HSE06+D3(BJ) predicts that a 2D form of Hf$_2$VSe$_3$Te$_3$ (Cm, No. 8) (2 monolayers) (remark: doubtful: this k-mesh is coarse for a metal) has a work function φ of 5.60 eV.
DFT (PBEsol) predicts that a (100) slab of Cs$_2$IrFCl$_5$ (I4mm, No. 107) (10.7 Å thick film) has a work function φ of 5.85 eV.
DFT (PBEsol) gives a (0001)-oriented slab of Au$_3$Cu (thickness ≈ 12 Å, indexed as {0001} in the underlying hexagonal cell, Zn substituted for the outermost Au) a work function φ of 4.66 eV.
HSEsol predicts that the (11-20) surface of ScPtNiGa (P63mc) (10.4 Å film) has a work function φ of 4.30 eV.
DFT (r2SCAN) predicts that a (110) slab of MnFe$_3$Co (Imm2, No. 44) (6.0 Å thick film) (remark: doubtful) has a work function φ of 5.02 eV.
DFT (PBEsol) gives a (100)-oriented slab of TiNb$_2$Ga$_2$ (~14 Å thick, indexed on the ordered crystal's axes, outermost Ga replaced by Al) a work function φ of 4.04 eV.
DFT (r2SCAN) gives a (101) slab of Cu$_2$PSe$_4$ (I$\bar{4}$2m, No. 121) (14.5 Å thick film) a work function φ of 5.51 eV.
BEEF-vdW predicts that a (100) slab of VCoGe (Pnma, No. 62) (8.9 Å thick film) has a work function φ of 4.12 eV.
rev-vdW-DF2 predicts that a (100) slab of BaMgAl$_2$Si (Imm2, No. 44) (9.0 Å thick film) has a work function φ of 3.30 eV.
DFT (PBEsol) predicts that a (10$\bar{1}$1) slab of Zr$_6$Mn$_7$ (R$\bar{3}$m, No. 166) (4.2 Å thick film) has a work function φ of 3.41 eV.
DFT (PBEsol) gives a (10$\bar{1}$0) slab of Mg$_2$Ni$_3$As (P6$_3$/mmc, No. 194) (12.9 Å thick film) a work function φ of 4.09 eV.
r2SCAN+rVV10 predicts that a (10$\bar{1}$0) slab of Zr$_3$CoNi$_2$Al$_3$ (P$\bar{6}$2m, No. 189) (11.7 Å thick film) has a work function φ of 3.81 eV.
hybrid DFT (HSE06) predicts that a (010) slab of ordered Zr$_{0.5}$Ti$_{1.5}$N (Amm2, No. 38) (10.4 Å thick film) has a work function φ of 3.59 eV.
DFT-LDA gives the (010) surface of Cu7Zn2Ga2 (Imm2) (10.8 Å film) a work function φ of 4.55 eV.
hybrid DFT (HSE06) gives a (110) slab of Sc$_4$Zr$_5$ (I4/mmm, No. 139) (20.2 Å thick film) a work function φ of 2.89 eV.
DFT (PBEsol) predicts that a (100)-oriented slab of LaTi$_2$Ga$_4$ (~14 Å thick, indexed on the ordered crystal's axes, outermost Ga replaced by In) has a work function φ of 4.16 eV.
MS0 predicts that a (101) slab of MoSi2-type Au$_2$Al (9.3 Å thick film) has a work function φ of 4.64 eV.
hybrid DFT (HSE06) gives a (100) slab of BaAg$_2$Ge$_2$ (I4/mmm, No. 139) (6.8 Å thick film) a work function φ of 3.65 eV.
DFT (PBEsol) gives the (110) surface of Ta2VW3 (P4/mmm) (6.7 Å film) a work function φ of 4.87 eV.
HSEsol predicts that a (110)-oriented slab of Y$_3$Zn$_2$Ga (with a thickness of about 8 Å) has a work function φ of 3.75 eV.
DFT (PBEsol) gives a (110) film of HfAuCuIn (about 9 Å thick) a work function φ of 4.56 eV.
MVS gives a (10$\bar{1}$0) slab of ZrTa$_2$ (P6$_3$/mmc, No. 194) (4.8 Å thick film) a work function φ of 3.97 eV.
hybrid DFT (HSE06) predicts that a (11$\bar{2}$0)-oriented slab of BaPdAgZn (roughly 9 Å in thickness, outermost Ag sites occupied by Mg) has a work function φ of 2.97 eV.
DFT-LDA predicts that a neutral Hf-site vacancy (VHf) (site 1 of 2) in a sheet of Hf$_3$PtS$_8$ (36-atom supercell) has a work function φ of 6.45 eV.